First-principles data

1. BeTe [F-43m], temperature: 300: Boltzmann equation in PET-MAD, on a structure that the potential relaxed and DFT didn't mean LTC at room temperature (phonon Boltzmann equation, machine-learned force field) 74.67 W/mK, lattice thermal conductivity (LTC) along the highest-LTC direction, MLFF-based BTE, 300 K 74.67 W/mK, LTC in the most thermally resistive direction at room temperature from the phonon Boltzmann equation with MLIP force constants 74.67 W/mK, κL,max/κL,min at room temperature (MLIP, BTE) 1.00, average lattice thermal conductivity without isotope scattering at room temperature from the Boltzmann transport equation with a machine-learned interatomic potential 123.05 W/mK, average phonon linewidth-to-frequency ratio at room temperature from the Boltzmann transport equation with a machine-learned interatomic potential 0.31 %
2. GaSiTe [R-3m, #166], temperature: 300: Boltzmann equation in PET-MAD, on a structure that the potential relaxed and DFT didn't mean LTC at room temperature (phonon Boltzmann equation, machine-learned force field) 29.01 W/mK, lattice thermal conductivity (LTC) along the highest-LTC direction, MLFF-based BTE, 300 K 41.98 W/mK, LTC in the most thermally resistive direction at room temperature from the phonon Boltzmann equation with MLIP force constants 3.08 W/mK, κL,max/κL,min at room temperature (MLIP, BTE) 13.62, average lattice thermal conductivity without isotope scattering at room temperature from the Boltzmann transport equation with a machine-learned interatomic potential 33.55 W/mK, average phonon linewidth-to-frequency ratio at room temperature from the Boltzmann transport equation with a machine-learned interatomic potential 0.46 %
3. In2Ga2As3P [C2, #5], temperature: 300: Boltzmann equation in PET-MAD, on a structure that the potential relaxed and DFT didn't mean LTC at room temperature (phonon Boltzmann equation, machine-learned force field) 17.02 W/mK, lattice thermal conductivity (LTC) along the highest-LTC direction, MLFF-based BTE, 300 K 17.59 W/mK, LTC in the most thermally resistive direction at room temperature from the phonon Boltzmann equation with MLIP force constants 16.42 W/mK, κL,max/κL,min at room temperature (MLIP, BTE) 1.07, average lattice thermal conductivity without isotope scattering at room temperature from the Boltzmann transport equation with a machine-learned interatomic potential 17.10 W/mK, average phonon linewidth-to-frequency ratio at room temperature from the Boltzmann transport equation with a machine-learned interatomic potential 0.83 %
4. Ca2GeO4 [P2_1/c, #14], temperature: 300: Boltzmann equation in PET-MAD, on a structure that the potential relaxed and DFT didn't mean LTC at room temperature (phonon Boltzmann equation, machine-learned force field) 2.43 W/mK, lattice thermal conductivity (LTC) along the highest-LTC direction, MLFF-based BTE, 300 K 2.55 W/mK, LTC in the most thermally resistive direction at room temperature from the phonon Boltzmann equation with MLIP force constants 2.30 W/mK, κL,max/κL,min at room temperature (MLIP, BTE) 1.11, average lattice thermal conductivity without isotope scattering at room temperature from the Boltzmann transport equation with a machine-learned interatomic potential 2.44 W/mK, average phonon linewidth-to-frequency ratio at room temperature from the Boltzmann transport equation with a machine-learned interatomic potential 3.37 % [lab value: Ca2GeO4 (cunyite, Pnma): thermal conductivity 0.03 W/(cm K) (298 K, Cr4+-doped laser crystal)]
5. BaSe [Fm-3m], temperature: 300: Boltzmann equation in PET-MAD, on a structure that the potential relaxed and DFT didn't mean LTC at room temperature (phonon Boltzmann equation, machine-learned force field) 8.88 W/mK, lattice thermal conductivity (LTC) along the highest-LTC direction, MLFF-based BTE, 300 K 8.88 W/mK, LTC in the most thermally resistive direction at room temperature from the phonon Boltzmann equation with MLIP force constants 8.88 W/mK, κL,max/κL,min at room temperature (MLIP, BTE) 1.00, average lattice thermal conductivity without isotope scattering at room temperature from the Boltzmann transport equation with a machine-learned interatomic potential 9.09 W/mK, average phonon linewidth-to-frequency ratio at room temperature from the Boltzmann transport equation with a machine-learned interatomic potential 1.27 %
6. Al2O3 [R-3c, #167], temperature: 300: Boltzmann equation in PET-MAD, on a structure that the potential relaxed and DFT didn't mean LTC at room temperature (phonon Boltzmann equation, machine-learned force field) 31.24 W/mK, lattice thermal conductivity (LTC) along the highest-LTC direction, MLFF-based BTE, 300 K 33.78 W/mK, LTC in the most thermally resistive direction at room temperature from the phonon Boltzmann equation with MLIP force constants 29.97 W/mK, κL,max/κL,min at room temperature (MLIP, BTE) 1.13, average lattice thermal conductivity without isotope scattering at room temperature from the Boltzmann transport equation with a machine-learned interatomic potential 31.28 W/mK, average phonon linewidth-to-frequency ratio at room temperature from the Boltzmann transport equation with a machine-learned interatomic potential 0.84 % [lab value: thermal conductivity 30 W/(m K) (hexagonal)]
7. huntite-type NdFe3(BO3)4, temperature: 300: Boltzmann equation in PET-OMat, on a structure that the potential relaxed and DFT didn't (remark: without scattering by spins) mean LTC at room temperature (phonon Boltzmann equation, machine-learned force field) 4.13 W/mK, lattice thermal conductivity (LTC) along the highest-LTC direction, MLFF-based BTE, 300 K 4.81 W/mK, LTC in the most thermally resistive direction at room temperature from the phonon Boltzmann equation with MLIP force constants 3.79 W/mK, κL,max/κL,min at room temperature (MLIP, BTE) 1.27, average lattice thermal conductivity without isotope scattering at room temperature from the Boltzmann transport equation with a machine-learned interatomic potential 4.19 W/mK, lattice thermal conductivity κa at room temperature (Boltzmann transport, ML potential) 3.79 W/mK
8. Cd4OSe3 [P-43m], temperature: 300: Boltzmann equation in PET-MAD, on a structure that the potential relaxed and DFT didn't mean LTC at room temperature (phonon Boltzmann equation, machine-learned force field) 1.99 W/mK, lattice thermal conductivity (LTC) along the highest-LTC direction, MLFF-based BTE, 300 K 1.99 W/mK, LTC in the most thermally resistive direction at room temperature from the phonon Boltzmann equation with MLIP force constants 1.99 W/mK, κL,max/κL,min at room temperature (MLIP, BTE) 1.00, average lattice thermal conductivity without isotope scattering at room temperature from the Boltzmann transport equation with a machine-learned interatomic potential 2.01 W/mK, average phonon linewidth-to-frequency ratio at room temperature from the Boltzmann transport equation with a machine-learned interatomic potential 3.32 %